{"compound": "Bi2SbTe4", "space_group": "Imma, no. 74", "method": "r²SCAN", "remark": "doubtful: the k-mesh, or the interpolation on it, may be too coarse", "lattice constant a [Å]": 8.868, "lattice constant b [Å]": 12.41, "lattice constant c [Å]": 9.016}